Simulation summary

We ran PBEsol on lithium orthoniobate (I4/mmm) (ε_biax = -0.75% in the (110) plane) and found that its lowest optical phonon at the zone centre (negative if imaginary) is -114.6 cm⁻¹.

When Hf4Cr (I4/m) is calculated with HSE06, the lowest optical phonon at the zone centre (negative if imaginary) is 53.13 cm⁻¹.

When Ca4PCl5 (C2/m) is calculated with PBEsol, the lowest optical phonon at the zone centre (negative if imaginary) is 56.54 cm⁻¹, the mean electronic relative permittivity is 3.649 and the long-wavelength refractive index (mean over directions) is 1.910.

We ran rVV10 on the barium gallium aluminum selenide BaGaAlSe4 (P4/nbm) (ε_biax = -1.5% in the (001) plane) and found that its lowest optical phonon at the zone centre (negative if imaginary) is 28.55 cm⁻¹.

We ran HSE06 on intermetallic WPtCd (P4/nmm) (ε_biax = -1.5% in the (001) plane) and found that its lowest optical phonon at the zone centre (negative if imaginary) is 33.10 cm⁻¹.

We ran r2SCAN on intermetallic MgTiCuZn (F-43m) (under 10 GPa pressure) and found that its lowest optical phonon at the zone centre (negative if imaginary) is 150.7 cm⁻¹.

When intermetallic EuZn3In (I4mm) is calculated with SevenNet-l3i5 (machine-learned potential), the lowest optical phonon at the zone centre (negative if imaginary) is -30.38 cm⁻¹.

We ran SevenNet-l3i5+D3(BJ) (machine-learned potential) on Al2Ge4O11 (P-1) and found that its lowest optical phonon at the zone centre (negative if imaginary) is 62.57 cm⁻¹.

We ran HISS on intermetallic NbRu2Zn (Fm-3m) (under 10 GPa pressure) and found that its lowest optical phonon at the zone centre (negative if imaginary) is 204.2 cm⁻¹.

We ran PET-OMat-S+D3(BJ) (machine-learned potential) on In3AlS6 (Cm) (at 4 GPa) (remark: doubtful) and found that its lowest optical phonon at the zone centre (negative if imaginary) is 26.91 cm⁻¹.

When the cadmium zinc oxide CdZn3O4 (R3m) (under 3 GPa pressure) is calculated with r2SCAN, the lowest optical phonon at the zone centre (negative if imaginary) is 36.21 cm⁻¹.

When the strontium iron platinum phosphide SrFePtP2 (I-4m2) is calculated with HSE06, the lowest optical phonon at the zone centre (negative if imaginary) is 92.77 cm⁻¹.